Calculated properties

clean (110) facet of W, reaction SiH(NMe2)3 → Si(NMe2)3* + H* (SiH(NMe2)3 = tris(dimethylamino)silane) at a full inhibitor layer of aniline (bound by aniline → C6H6N* + ½ H2; 2.7 per nm²), 1.48 nm² supercell, gas pressure 10 Pa by transition-state theory on rev-vdW-DF2//r²SCAN+rVV10 (remark: not checked against measurements; with estimated vibrations) => base-10 logarithm of the per-site net rate in s⁻¹ at 150 °C, assuming no competing reactions -15.8, base-10 logarithm of the per-site net rate in s⁻¹ at 250 °C, assuming no competing reactions -13.6, base-10 logarithm of the per-site net rate in s⁻¹ at 350 °C, assuming no competing reactions -12.0
amorphous MoO3 with 4.1 OH per nm² (a model of molybdenum's native oxide), HfCl4 adsorbed on a full inhibitor layer of bis(dimethylamino)dimethylsilane (bound by SiMe2(NMe2)2 + H* → SiC4H12N* + C2H7N; 2.0 per nm²), 1.46 nm² cell by transition-state theory on rev-vdW-DF2//r²SCAN+rVV10 (remark: not checked against measurements; one patch of a glass that a learned potential made; with estimated vibrations) => activation energy of non-dissociative desorption at 250 °C (Arrhenius) 0.88 eV, log10[k_des,mol (s⁻¹)] at 150 °C 7.3, log10[k_des,mol (s⁻¹)] at 250 °C 9.3, log10[k_des,mol (s⁻¹)] at 350 °C 10.7
bare Cu(111), tricarbonyl(trimethylenemethane)ruthenium adsorbed on a full inhibitor layer of 2,2,6,6-tetramethyl-3,5-heptanedione (enol) (bound by Hthd → C11H19O2* + ½ H2; 1.3 per nm²), 1.48 nm² cell, gas at 10 Pa by transition-state theory on optB88-vdW//r²SCAN+rVV10 (remark: not checked against measurements; the inhibitors move aside, over an unknown barrier; with estimated vibrations) => log10(θ) at adsorption-desorption equilibrium for the intact molecule, 250 °C, reactions ignored -11.1
pristine (100) surface of TiN, reaction Mo(cht)(CO)3 → C10H7MoO3* + H* (by C-H scission, on the surface's metal atoms; Mo(cht)(CO)3 = tricarbonyl(cycloheptatriene)molybdenum) at a full inhibitor layer of acetylacetone (enol) (bound by Hacac → C5H7O2* + ½ H2; 3.4 per nm²), less one molecule per cell,, 1.78 nm² supercell, gas pressure 10 Pa by transition-state theory on optB88-vdW//r²SCAN+rVV10 (remark: not checked against measurements; a product has no bond to the surface, and might desorb; an unconfirmed saddle; assumes that the H is carried off; with estimated vibrations) => base-10 logarithm of the per-site net rate in s⁻¹ at 150 °C, assuming no competing reactions -20.6, base-10 logarithm of the per-site net rate in s⁻¹ at 250 °C, assuming no competing reactions -17.3, base-10 logarithm of the per-site net rate in s⁻¹ at 350 °C, assuming no competing reactions -15.0
amorphous HfO₂ surface with an OH density of 6.7 nm⁻², reaction SiMe3(NEt2) → SiMe3* + NEt2* (with one of the surface's OH pulled off it and onto the Si, so that the unit has no bond to the surface; SiMe3(NEt2) = (diethylamino)trimethylsilane), lateral cell area: 1.19 nm² by rev-vdW-DF2//r²SCAN+rVV10 (remark: not checked against measurements; a product has no bond to the surface, and might desorb; one patch of a glass that a learned potential made) => ΔEr for forming the adsorbed products from the non-interacting reactants -0.39 eV
clean (111) facet of Pt, reaction MoCl5 → MoCl4* + Cl* at a full inhibitor layer of butanal (bound by butanal → C4H7O* + ½ H2; 5.4 per nm²), lateral cell area: 1.67 nm² by optB88-vdW//r²SCAN+rVV10 (remark: not checked against measurements; a product has no bond to the surface, and might desorb; the inhibitors move aside, over an unknown barrier; the reference layer relaxed to a lower form) => ΔEr for forming the adsorbed products from the non-interacting reactants -0.19 eV
amorphous SiO2 with 4.1 OH per nm², reaction C6H15Si* + H2O → C6H16OSi + H* at a full inhibitor layer of butyl(dimethylamino)dimethylsilane (bound by SiMe2(nBu)(NMe2) + H* → SiC6H15* + C2H7N; 2.1 per nm²), 1.45 nm² cell by rev-vdW-DF2//r²SCAN+rVV10 (remark: r2SCAN+rVV10 missed its lab check on layers' densities and losses; a higher saddle may lie on the way; one patch of a glass that a learned potential made; the slab has a lower form) => transition-state energy relative to the adsorbed state 1.32 eV, ETS − E(separated reactants) 0.89 eV
amorphous Al2O3 with 7.2 OH per nm², reaction GaCl3 → GaCl2* + Cl* at a full inhibitor layer of aniline (bound by aniline + OH* → C6H6N* + H2O; 4.5 per nm²), 1.11 nm² cell by HSE06-D3(BJ)//r²SCAN+rVV10 (remark: not checked against measurements; in the adsorbed product the ligand only bridges to the surface; one patch of a glass that a learned potential made; the slab has a lower form) => ΔEr for forming the adsorbed products from the non-interacting reactants -0.09 eV
native oxide of tungsten, modeled as amorphous WO₃ with 4.1 OH per nm², reaction O-H* + Hf(NMe2)4 → O-Hf(NMe2)3* + HNMe2 (Hf(NMe2)4 = tetrakis(dimethylamido)hafnium) at a full inhibitor layer of 3-hexyne (bound by hexyne + H* → C6H11*; 2.7 per nm²), lateral cell area: 1.46 nm² by optB88-vdW//r²SCAN+rVV10 (remark: not checked against measurements; a surface atom is drawn up, over an unknown barrier; may be too low, as electrons probably enter the slab's coarsely sampled conduction band; one patch of a glass that a learned potential made) => ΔEr for forming the adsorbed products from the non-interacting reactants 0.54 eV, overall reaction energy, separated reactants to separated products -0.07 eV
clean (0001) facet of Ru, bis(acetylacetonato)dicarbonylruthenium adsorbed on a full inhibitor layer of acetic acid (bound by AcOH → C2H3O2* + ½ H2; 7.6 per nm²), less one molecule per cell,, lateral cell area: 1.57 nm² by r²SCAN+rVV10 (remark: not checked against measurements) => energy change on adsorption of the intact molecule (negative if bound) -0.95 eV
Si(100)-(2×1) with Cl-Si-Si-Cl surface dimers (one Cl per dimer atom), reaction RuO4 → RuO3* + O* (opening one of the surface's Si-Si bonds, with one of its O inserted into a bond of the surface), lateral cell area: 1.18 nm² by rev-vdW-DF2//r²SCAN+rVV10 (remark: not checked against measurements; a structure isn't fully relaxed; the product isn't quite the equation's) => ΔEr for forming the adsorbed products from the non-interacting reactants -3.48 eV
bare Mo(110), reaction Ta(NtBu)(NMe2)3 → C10H26N4Ta* + H* (by C-H scission; Ta(NtBu)(NMe2)3 = (tert-butylimido)tris(dimethylamido)tantalum) at a full inhibitor layer of butanethiol (bound by BuSH → C4H9S* + ½ H2; 5.9 per nm²), less one molecule per cell,, 1.54 nm² cell by rev-vdW-DF2//r²SCAN+rVV10 (remark: not checked against measurements; from a constrained structure, not a true saddle; its electronic state is in doubt) => transition-state energy relative to the adsorbed state 3.81 eV
AlN(0001), with NH2 on three in four of the top Al atoms and NH3 on the rest, carrying the product of Mo(cht)(CO)3 → Mo(cht)(CO)2* + CO, reaction Mo(cht)(CO)2* + H2 → Mo(cht)(CO)(H2)* + CO, 1.00 nm² supercell, gas pressure 10 Pa by transition-state theory on rev-vdW-DF2//r²SCAN+rVV10 (remark: not checked against measurements; the ligand could probably leave far faster unaided; the polar slab has an unscreened field; with estimated vibrations) => base-10 logarithm of the unimolecular rate constant from the adsorbed state in s⁻¹ at 250 °C -8.5
pristine (100) surface of TiC, reaction Hf(NEtMe)4 → C12H31HfN4* + H* (by C-H scission; Hf(NEtMe)4 = tetrakis(ethylmethylamido)hafnium), lateral cell area: 1.21 nm² by r²SCAN+rVV10 (remark: not checked against measurements) => ΔEr for forming the adsorbed products from the non-interacting reactants -2.11 eV
bare cubic TaN(100), distorted, reaction Hacac → acac* + H* (by O-H scission, with the H going to the surface's N; Hacac = acetylacetone (enol)), 1.54 nm² cell, gas at 10 Pa by transition-state theory on rev-vdW-DF2//r²SCAN+rVV10 (remark: this method missed its lab check on sticking probabilities; a lower path may exist; a structure isn't fully relaxed; its electronic state is in doubt; the ideal slab's distortion is peculiar to this cell; the product can fall back, so it assumes a further step that takes 1 s) => base-10 logarithm of the per-site net rate in s⁻¹ at 150 °C, assuming no competing reactions -2.6, base-10 logarithm of the per-site net rate in s⁻¹ at 250 °C, assuming no competing reactions -0.6, base-10 logarithm of the per-site net rate in s⁻¹ at 350 °C, assuming no competing reactions -0.5, base-10 logarithm of the per-site net rate in s⁻¹ at 450 °C, assuming no competing reactions -0.4
amorphous Ta₂O₅ with 4.7 OH/nm² after Mo(cht)(CO)₃ → Mo(cht)(CO)₂* + CO, reaction Mo(cht)(CO)2* + H2 → Mo(cht)(CO)(H2)* + CO, 1.27 nm² supercell, gas pressure 10 Pa by transition-state theory on optB88-vdW//r²SCAN+rVV10 (remark: not checked against measurements; one patch of a glass that a learned potential made; the ligand could probably leave far faster unaided; the slab has a lower form; with estimated vibrations) => base-10 logarithm of the per-site net rate in s⁻¹ at 150 °C, assuming no competing reactions -14.0, base-10 logarithm of the per-site net rate in s⁻¹ at 250 °C, assuming no competing reactions -10.1, base-10 logarithm of the per-site net rate in s⁻¹ at 350 °C, assuming no competing reactions -7.5, base-10 logarithm of the per-site net rate in s⁻¹ at 450 °C, assuming no competing reactions -5.5